Ga-III [I4/mmm] | HSE06 | calculated energy band gap: 0.00 eV [experiment: Ga (Cmce): band gap = 0 eV (a metal, no gap)]
Zn2AgK3Se4 [#8] | PBEsol | calculated energy band gap: 1.35 eV